Crystal & Symmetry & Case & measured & Theory & Result \\
\hline
TlS & R-3m & - & TlS (tetragonal, I4/mcm): density = 7.62 g/cm³ & r²SCAN & mass per unit volume 7.76 g cm⁻³; signed distance to the hull of all other phases (positive above) 25 meV atom⁻¹; E$_{coh}$ per atom 2.83 eV atom⁻¹; total DOS at the Fermi energy 0.046 per eV per atom \\
tetragonal Ca$_{3}$Sb$_{2}$ (calcium antimonide) & I$\bar{4}$, tetragonal & spin polarization neglected & - & r²SCAN+rVV10 & calculated band-gap energy 1.4 eV \\
tetragonal Na$_{2}$AuAs (sodium gold arsenide) & P4$_{1}$, tetragonal & - & - & r²SCAN & net spin moment 0.0 Bohr magnetons per atom \\
orthorhombic CoBrCl & I2$_{1}$2$_{1}$2$_{1}$, orthorhombic & - & - & r²SCAN+U+rVV10 & cell volume per atom 27 Å^3/atom \\